Simulation summary

Pd2CaP2 (P2/m), P_Pd^{×} center (site 2 of 2), relative to the pure elements, supercell of 30 atoms by PET-OMat-S (machine-learned potential) → formation enthalpy 2.2 eV
SnHfS2Te2 (P3m1), V_S^{×} center (next to 3 Hf), relative to the pure elements, supercell of 24 atoms by r2SCAN+D3(BJ) → formation enthalpy 4.9 eV
Zr2HfO (Pnna), Zr_i^{×} center, relative to the pure elements, supercell of 32 atoms by LDA (remark: doubtful: it includes the strain energy of another functional's geometry) → formation enthalpy 2.9 eV
Pd9ZrHf2 (P4/mmm), V_Pd^{×} center (site 2 of 4), relative to the pure elements, supercell of 24 atoms by PET-MAD-S 1.6 (machine-learned potential) → formation enthalpy 2.4 eV
niobium indium carbide MAX phase, V_Nb^{×} center, relative to the pure elements, supercell of 32 atoms by PBEsol → formation enthalpy 3.5 eV
Al3Ni3PtCo (P4mm), V_Al^{×} center (site 1 of 3), relative to the pure elements, supercell of 32 atoms by HSE06 (remark: doubtful: it includes the strain energy of another functional's geometry) → formation enthalpy 2.8 eV
Zn7Pd2Sc3 (C2/m), Sc_Zn^{×} center (site 2 of 3), relative to the pure elements, supercell of 36 atoms by PET-MAD-S 1.6 (machine-learned potential) → formation enthalpy 0.4 eV
MoTiW2Te8 (P-6m2), Mo_Te^{×} center (site 2 of 4), relative to the pure elements, supercell of 36 atoms by HSE06 (remark: doubtful: it includes the strain energy of another functional's geometry) → formation enthalpy 4.1 eV
Pd3Ca2Si (R-3m), Ca_Pd^{×} center, relative to the pure elements, supercell of 24 atoms by WC (remark: doubtful: it includes the strain energy of another functional's geometry) → formation enthalpy 2.4 eV
Mg3Rh3Bi (R-3m), neutral Bi vacancy, 28-atom cell, from the pure elements by PET-MAD-S 1.6 (machine-learned potential) → formation enthalpy 2.8 eV
Al2Ti5N3 (R-3m), Al_Ti^{×} center (site 2 of 3), relative to the pure elements, supercell of 40 atoms by SevenNet-0 (machine-learned potential) → formation enthalpy 1.7 eV
ordered Ge0.2Si0.8 (I-4m2), V_Si^{×} center (site 2 of 5), 50-atom host supercell, Si-rich regime by TPSS (remark: doubtful: it includes the strain energy of another functional's geometry) → formation enthalpy 3.6 eV
AgPd4Sr (F-43m), V_Sr^{×} center, relative to the pure elements, supercell of 24 atoms by r2SCAN (remark: doubtful) → formation enthalpy 4.0 eV
C14 Laves phase BaNa2, V_Na^{×} center (site 1 of 2), 36-atom host supercell, Ba-rich regime by r2SCAN → formation enthalpy 0.6 eV
Pb2STe (P-1), neutral S vacancy, 32-atom cell, from the pure elements by PET-OMAD-S (machine-learned potential) → formation enthalpy 2.0 eV
Zn6Pd3La2 (P31m), Zn_i^{×} center, relative to the pure elements, supercell of 33 atoms by MS0 (remark: doubtful: it includes the strain energy of another functional's geometry) → formation enthalpy 0.6 eV